First-principles data

Within DFT (PBE), a Si-on-Al substitution (Si_Al) (next to 11 Al, 2 Cu and 2 Ir) in Al8 Cu2 Ir1 Pt1 (space group C222) (on 1 of 24 sublattice sites) is found to have a density of states within about 0.4 eV of the Fermi level of 0.392 states/eV per atom. Within DFT (PBEsol), an Al-on-Si substitution (Al_Si) (next to 1 Mo, 5 Pt and 2 Si) in Mo1 Pt2 Si3 (space group Pmc2_1) (on 1 of 12 sublattice sites) is found to have a density of states within about 0.4 eV of the Fermi level of 0.200 states/eV per atom. Within DFT (LDA), S3 Se1 Ta1 W1 (space group P3m1) is found to have a density of states within about 0.4 eV of the Fermi level of 0.352 states/eV per atom. Within DFT (PBEsol), a P-on-B substitution (P_B) (6-fold site) in orthorhombic FeB4 (dopant: P, 12.5%) is found to have a density of states within about 0.4 eV of the Fermi level of 0.383 states/eV per atom, a spin polarisation near the Fermi level of 1.55 %, a net spin moment of the cell of 0.439 μB and a largest spin moment on one atom of 0.561 μB. Within DFT (LDA), a Sb-on-Sn substitution (Sb_Sn) (site 2 of 2) in Ag3 Au3 Sn2 (space group P-6m2) (on 1 of 6 sublattice sites) (remark: doubtful) is found to have a density of states within about 0.4 eV of the Fermi level of 0.274 states/eV per atom. Al9 Nb1 Ta1 Ti1 (space group Cm) was studied in r2SCAN+rVV10, where its density of states within about 0.4 eV of the Fermi level equals 0.247 states/eV per atom. A neutral Ag vacancy (V_Ag) in Ag1 Pb1 (space group Pm-3m) (32 atoms/cell) was studied in DFT (PBE), where its density of states within about 0.4 eV of the Fermi level equals 0.400 states/eV per atom. Within r2SCAN+D3(BJ)-ATM, a neutral C vacancy in In2CO (space group R3m) (28-atom cell) is found to have a density of states within about 0.4 eV of the Fermi level of 0.133 states/eV per atom. A neutral Mo vacancy (site 2 of 3) in Mo3ReS8 (space group Pmm2) (24-atom cell) was studied in r2SCAN+D3(BJ)-ATM, where its density of states within about 0.4 eV of the Fermi level equals 0.346 states/eV per atom. A Ge-on-P substitution (Ge_P) in Ga2 N1 P1 (space group P3m1) (on 1 of 9 sublattice sites) was studied in DFT (PBEsol), where its density of states within about 0.4 eV of the Fermi level equals 0.114 states/eV per atom. Within DFT (LDA), rock-salt ZrN (space group Fm-3m) is found to have a density of states within about 0.4 eV of the Fermi level of 0.307 states/eV per atom. Ta5NbC3 (space group Cm) was studied in DFT (PBEsol), where its density of states within about 0.4 eV of the Fermi level equals 0.404 states/eV per atom.